DFT results

compound & space group & system & functional & remark & result \\
\hline
perovskite (BaTiO$_{3}$)_8 containing 7 substitutional Ca at Ba positions & - & 1 SQS cell, stress = 0 & HSE06 on r2SCAN+rVV10 geometries & not checked against measurements & energy measured from the phase-separated perovskites 0.125 BaTiO$_{3}$ + 0.875 CaTiO$_{3}$ 71 meV per formula unit \\
a-InGaZnO (In:Ga:Zn = 5:1:3) & - & 8 Ga atoms, defect-free quenched configuration #3 & r2SCAN & such values missed their lab check; a learned potential made the glass & site-averaged absolute value of C_Q for ⁷¹Ga (all Ga sites) 14.3 MHz; mean absolute ⁷¹Ga C_Q of the 4 GaO4 sites 12.1 MHz; mean absolute ⁷¹Ga C_Q of the 4 GaO5 sites 16.4 MHz \\
B$_{16}$Co$_{5}$ & Pmma & - & optB88-vdW//rev-vdW-DF2 & not checked against measurements & harmonic formation enthalpy at 298 K -0.143 eV per atom \\
bare Ru(0001) & - & (1-ethyl-1,4-cyclohexadiene)(ethylbenzene)ruthenium adsorbed on a full inhibitor layer of aniline (bound by aniline → C6H6N* + ½ H2; 1.9 per nm²), 1.57 nm² cell & optB88-vdW//r2SCAN+rVV10 & not checked against measurements & ΔE$_{ads}$ for the molecularly adsorbed state (negative = stable) -1.25 eV \\
a-InGaZnO (In:Ga:Zn = 1:3:2) & - & O atom (bonded to 2 Ga and 1 Zn; 3.70 Å from the defect) at interstitial H (charge -1; as a hydroxyl; nearest metals Zn at 2.5 Å, In at 2.7 Å, Ga at 2.8 Å, In at 2.8 Å and In at 3.0 Å) & HSE06 on r2SCAN geometries & such values missed their lab check; a learned potential made the glass; metals trap two of the electrons, and in HSE06 such forms are almost never as stable as charge +1; includes a lasting rearrangement of the glass & nuclear quadrupole coupling constant C_Q of ¹⁷O 5.53 MHz \\
amorphous InGaZnO4 (cooled at 3 K/ps) & - & O atom (bonded to 2 Ga and 2 Zn; 3.50 Å from the defect) at interstitial H (charge -1; as H on metal; nearest metals Zn at 1.6 Å, Zn at 1.8 Å, Ga at 3.0 Å, Zn at 3.4 Å and Zn at 3.4 Å) & r2SCAN & such values missed their lab check; a learned potential made the glass; usually not the lowest form at this charge; includes a lasting rearrangement of the glass; the sign means little, as η is near 1 & nuclear quadrupole coupling constant C_Q of ¹⁷O 3.17 MHz; asymmetry η$_{Q}$ of the quadrupole coupling tensor 0.93 \\
InCl$_{2}$(OH) → InCl$_{2}$ + OH (gas phase) & - & - & CCSD(T)//ωB97X-D3(BJ) & not checked against measurements & bond dissociation energy at 0 K 3.56 eV \\
gaseous ZrH(NHMe)3 & - & name: hydridotris(methylamido)zirconium & B2GP-PLYP-D3(BJ)//ωB97X-D3(BJ) & not checked against measurements & ionization energy without geometry relaxation 8.62 eV; adiabatic ionization potential 7.73 eV \\
α-cristobalite SiO$_{2}$(101) surface with 4.9 single silanol groups per nm² & - & C atom (in C2H5F4W; bonded to 3 H and C) of the adsorbed product of the step O-WF5* + BEt3 → O-WEtF4* + BEt2F (earlier: WF6 binds at O-H and loses F as HF), coverage 0.61 × 10¹⁴ cm⁻² & r2SCAN+rVV10 & the product may have lower forms & length of the C–H bond 1.09 Å; d(C–C) 1.51 Å; z − z(top heavy atom of the adsorbate-free surface) 1.3 Å \\
monoclinic gallium sesquioxide & - & pair made of a magnesium-on-gallium substitution and hydrogen at an interstitial site, defect charge +1, S = 1/2, Ga position (6 × O, d$_{avg}$ = 2.00 Å), ~C1 point symmetry & PBEsol on HSE06 geometries & - & sum of Ga atomic spin populations -0.01 electrons; sum of H atomic spin populations 0.00 electrons; sum of Mg atomic spin populations 0.00 electrons; sum of O atomic spin populations 1.02 electrons \\
an O vacancy with added H near the interface of amorphous Al2O3 on amorphous InGa3Zn2O8 & - & 5.2 Å into the amorphous Al2O3 from interface 1 & TASK & one site in one model; one charge is only metastable; the passivant doesn't stay bonded at the defect; the same calculation in HSE06 missed its lab check & defect level (+3/+2) above E$_{V}$ of a-InGa$_{3}$Zn$_{2}$O$_{8}$ 3.23 eV; defect level (+2/+1) above E$_{V}$ of a-InGa$_{3}$Zn$_{2}$O$_{8}$ -0.20 eV \\
non-crystalline In-Ga oxide of metal composition In:Ga = 1:1 & - & O atom (of those within 4 Å) whose 1s level changes most at an O vacancy holding one H (charge +1) & HSE06 ΔSCF on r2SCAN geometries & not checked against measurements; a learned potential made the glass; without the cell's charged background, about 0.2 eV higher per unit of positive charge; some sites include a lasting rearrangement of the glass & mean O 1s core-level binding-energy shift over 12 sites (relative to the O mean in the defect-free film) 0.04 eV; XPS binding-energy shift of O 1s from the oxygen average in the defect-free film (lowest value among 12 sites) -0.32 eV; E$_{b}$(O 1s, highest of 12 sites) − E$_{b}$(O 1s, defect-free film mean) 0.58 eV \\
Pca21-phase Hf$_{0.5}$Zr$_{0.5}$O$_{2}$ with W on 12.5% and vacancies on 6.25% of the cation sites, the vacancies compensating the dopant charge & - & σ = 0, Zr$_{14}$Hf$_{12}$W$_{4}$O$_{64}$ SQS (one configuration), monodomain, direction 1 = longest axis, direction 3 = +P defined from the fluorite structure & r2SCAN & not checked against measurements; the polar phase is strongly distorted & elastic tensor component C$_{44}$ 54 GPa; elastic tensor component C$_{55}$ 37 GPa; elastic tensor component C$_{66}$ 77 GPa \\
TiCl4 adsorbed on graphite(0001) & - & molecularly adsorbed at 0.77 per nm² & r2SCAN+rVV10 & - & shortest nonbonded distance from Cl of the adsorbed species to C of the substrate surface 3.42 Å; largest adsorption-induced change in Ti-Cl bond length 0.009 Å \\
gas-phase abstraction Sc(MeCp)3 + H → Sc(cyclo[C(CH2)CHCHCHCH])(MeCp)2 + H2 & - & - & ωB97M-V//ωB97X-D3(BJ) & this method missed its lab check on activation energies & 298 K activation enthalpy for the doublet channel measured from the separated-reactant asymptote 22.5 kJ/mol \\
Ta(HCl)N adsorbed on N-terminated ε-TaN(10-11) & - & - & rev-vdW-DF2 & this method missed its lab check; some starts fell apart, so it may be short-lived & formation energy w.r.t. Ta(s) + HCl(g) + NH$_{3}$(g) + H$_{2}$(g) -0.94 eV \\
aqueous SiCl(OH)$_{2}$-Cl + H2O reaction (Si–Cl cleavage assisted by HF) & - & plus 3 explicit H2O, etchant conc. 1 M, proceeding associatively & LC-ωPBE-D3(BJ)/SMD//B3LYP-D4 & this method missed its lab check & free energy of the pre-reaction complex with respect to the isolated reactants at 25 °C 14.3 kJ/mol; free energy of the Si–O bond-forming transition state TS1 relative to the isolated reactants at 25 °C 51.4 kJ/mol; ΔG of the adduct intermediate with respect to the separate reactants at 25 °C 31.0 kJ/mol; G$_{rel}$ of the second TS (Si–Cl bond rupture with 3 H transfers, 25 °C, isolated reactants = 0) 41.7 kJ/mol; Gibbs free energy change from the separated reactants to the product complex at 25 °C -9.6 kJ/mol \\
amorphous hydrogenated silicon carbonitride (a-SiCN:H) containing 39 at.% hydrogen (Si$_{36}$N$_{22}$C$_{28}$H$_{54}$ model) & - & reaction Si-H + H2O → Si-OH + H2 of one molecule with one Si-H bond, one 1.49 Å bond chosen for a low-energy saddle point, first coordination shell 1 H + 2 N + 1 C around the attacked Si and 1 Si around the leaving H & rev-vdW-DF2 on r2SCAN+rVV10 geometries & not checked against measurements; the glass is a bond-switching model & energy of the molecular precursor state relative to the gas-phase molecule plus the empty glass -0.40 eV \\
CH$_{3}$CH$_{2}$CH$_{2}$ on Si/Ti-terminated Ti$_{5}$Si$_{3}$(0001) & - & - & r2SCAN+rVV10//rev-vdW-DF2 & the same calculation in rev-vdW-DF2 missed its lab check; run without spin, with rev-vdW-DF2's change with spin added; the program warned about an electronic state & formation energy referenced to gas-phase CH$_{4}$ and H$_{2}$ 0.43 eV \\
P21/c Hf$_{0.5}$Zr$_{0.5}$O$_{2}$ with 25% of the cations replaced by Ti & - & zero pressure, one Hf$_{12}$Zr$_{12}$Ti$_{8}$O$_{64}$ SQS & LDA & - & mean strain-clamped static permittivity, electronic plus ionic 22.2; smallest principal static relative permittivity, strain-clamped 17.0; intermediate principal static dielectric constant at constant strain 23.4; highest principal static relative permittivity at constant strain 26.3 \\
process HF + SiH$_{2}$(OH)(SiH$_{2}$SiH$_{3}$) → SiH$_{2}$F(OH) + Si$_{2}$H$_{6}$ in the aqueous phase & - & non-ionized species at 1 mol·L⁻¹ in pure water, solvent not modeled explicitly & ωB97M-V/SMD//B3LYP-D4 & checked against only a few measurements; the continuum hydrates HF too weakly & ΔG of reaction (25 °C) -149.0 kJ/mol; ΔE$_{rxn}$ (electronic) -141.8 kJ/mol \\
adsorbed H$_{2}$S on clean Cu$_{2}$O(111) & - & molecularly adsorbed at 0.81 per nm² & rev-vdW-DF2//r2SCAN+rVV10 & not checked against measurements; distant slab atoms move, so it may depend on the cell's size; the surface is metastable, as it has a lower form & E$_{ads}$ (negative for stable adsorption) -1.20 eV \\
wurtzite-structure AlN containing 12.5 at.% calcium and 12.5 at.% zirconium relative to total cations & - & no applied stress, one SQS realization with cell contents Al$_{36}$Ca$_{6}$Zr$_{6}$N$_{48}$, uniformly poled (one domain) & r2SCAN+rVV10 & not checked against measurements & elastic tensor component C$_{11}$ 296 GPa; elastic tensor component C$_{12}$ 139 GPa; elastic tensor component C$_{13}$ 117 GPa; elastic tensor component C$_{33}$ 240 GPa; elastic tensor component C$_{44}$ 92 GPa \\
a-InGaZnO (In:Ga:Zn = 4:2:3) & - & O atom (of a hydroxyl; neighbours Zn at 2.03 Å (which has 4 O), Zn at 2.05 Å (5 O), In at 2.26 Å (5 O); H at 0.979 Å; 0.98 Å from the defect) at interstitial H (charge +1; as a hydroxyl; nearest metals Zn at 2.3 Å, Zn at 2.4 Å, Zn at 2.4 Å, In at 2.5 Å and Ga at 3.0 Å) & r2SCAN & such values missed their lab check; a learned potential made the glass & nuclear quadrupole coupling constant C_Q of ¹⁷O -5.24 MHz; asymmetry η$_{Q}$ of the quadrupole coupling tensor 0.32 \\
4H-carborundum & - & selenium-on-carbon substitution, hexagonal C site, spin moment 1 μB in charge state +1 and 0 μB in charge state 0 & DD-r2SCAN & - & generalized coordinate change ΔQ, charge states +1/0 1.11 amu^½ Å; maximum displacement of any atom between the q = +1 and q = 0 geometries 0.15 Å \\
PtSi & Pnma & randomly placed Si atoms on Pt sites, 3.0 per 100 lattice sites, or 6% of the Pt sites & r2SCAN on PBEsol geometries & the perfect host distorts too; many defects may have changed form on relaxing & approximate Si share of the projected DOS at the Fermi level 26 %; approximate Pt share of the projected DOS at the Fermi level 74 % \\
the reaction AlFI* → AlI* + F* on Al/Rh-terminated RhAl(110) & - & - & harmonic transition-state theory on RPBE//rev-vdW-DF2 & a pose with a barely broken bond is lower & log10 of the forward rate coefficient in s⁻¹ at 200 °C 4.0; log10 of the forward rate coefficient in s⁻¹ at 300 °C 5.5; log10 of the forward rate coefficient in s⁻¹ at 400 °C 6.5 \\
amorphous Al2O3 with 7.2 OH per nm² & - & reaction C3H9OSi* + H* → C3H10OSi at a full inhibitor layer of hexamethyldisilazane (bound by SiMe3(NHSiMe3) + H* → SiC3H9* + SiC3H11N; 2.7 per nm²), 1.11 nm² cell & transition-state theory on r2SCAN+rVV10 & this method missed its lab check on layers' densities and losses; one patch of a glass that a learned potential made; the slab has a lower form & log10 of the desorption rate constant of the gaseous product in s⁻¹ at 250 °C 9.1 \\
Ni(CH$_{3}$C(O)CC(CH$_{3}$)O)(ads) on NiAl(110) (Al/Ni-terminated) & - & - & rev-vdW-DF2 & - & q$_{Bader}$(ads) -1.72 e; adsorption-induced work function change at a coverage of one adsorbate per 0.94 nm² -1.00 eV; largest harmonic frequency of the adsorbed species 3068 cm⁻¹ \\
HfO$_{2}$ with the monoclinic P21/c structure, Gd acceptors on 6.25% of the cation sublattice, O-site vacancies (1.56%) providing charge compensation & - & in-plane lattice fixed to the polar phase's (001) plane at -1% biaxial strain, most stable orientation of this phase, one Hf$_{30}$Gd$_{2}$O$_{63}$ special quasirandom structure & r2SCAN+rVV10 & not checked against measurements & shortest lattice parameter of the pseudocubic cell 4.986 Å; intermediate pseudocubic lattice parameter 5.198 Å; longest pseudocubic lattice constant 5.326 Å \\
the gas-phase dissociative ionization e⁻ + IrCp(CNMe) → IrCp + CNMe⁺ + 2 e⁻ & - & CNMe: methyl isocyanide & ωB97M-V//ωB97X-D3(BJ) & not checked against measurements; a ground state's spin is unsure & thermodynamic threshold energy at 0 K 14.22 eV \\
amorphous In-Ga-Zn oxide (In:Ga:Zn = 2:1:1) & - & O atom (bonded to 2 In and 2 Zn; 2.43 Å from the defect) at an O vacancy holding two H (charge 0; as two H on metals; the missing O was bonded to 2 In and 2 Zn; nearest metals Zn at 2.0 Å, In at 2.1 Å, In at 2.2 Å, Zn at 2.5 Å and Zn at 3.4 Å) & r2SCAN & such values missed their lab check; a learned potential made the glass & nuclear quadrupole coupling constant C_Q of ¹⁷O -2.39 MHz; asymmetry η$_{Q}$ of the quadrupole coupling tensor 0.83 \\